Calculations on Sc4Ni2C5 (Pmm2) with r²SCAN yield an ε_2^inter(0.5 eV) of 18, an ε_2^inter(0.75 eV) of 11, an ε_2^inter(1 eV) of 8.6, an ε_2^inter(1.25 eV) of 11, an ε_2^inter(1.5 eV) of 12 and an ε_2^inter(2 eV) of 18.

Calculations on HfCu9In2 (R-3m) with r²SCAN yield an ε_2^inter(0.5 eV) of 142, an ε_2^inter(0.75 eV) of 68, an ε_2^inter(1 eV) of 60, an ε_2^inter(1.25 eV) of 40, an ε_2^inter(1.5 eV) of 27 and an ε_2^inter(2 eV) of 17.

Calculations on ordered Ba0.25Ca0.75Zn (P4/mmm) with r²SCAN yield an ε_2^inter(0.5 eV) of 91, an ε_2^inter(0.75 eV) of 39, an ε_2^inter(1 eV) of 20, an ε_2^inter(1.25 eV) of 12, an ε_2^inter(1.5 eV) of 10 and an ε_2^inter(2 eV) of 13.

With r²SCAN, we obtain for Ta5AlSi2 (I4/mcm) an ε_2^inter(3 eV) of 15 and an ε_2^inter(5 eV) of 12.

Calculations on BaPtCuGa (R3m) with r²SCAN yield an ε_2^inter(0.5 eV) of 38, an ε_2^inter(0.75 eV) of 25, an ε_2^inter(1 eV) of 21, an ε_2^inter(1.25 eV) of 18, an ε_2^inter(1.5 eV) of 12 and an ε_2^inter(2 eV) of 8.2.

With r²SCAN, we obtain for dimolybdenum carbide (Pbcn) an ε_2^inter(3 eV) of 18 and an ε_2^inter(5 eV) of 11.

With r²SCAN, we obtain for Mg2Rh5ZnAs2 (P4/mbm) an ε_2^inter(3 eV) of 10 and an ε_2^inter(5 eV) of 6.8.

Calculations on WMnPt2 (P4/mmm) with r²SCAN yield an ε_2^inter(3 eV) of 21 and an ε_2^inter(5 eV) of 9.4.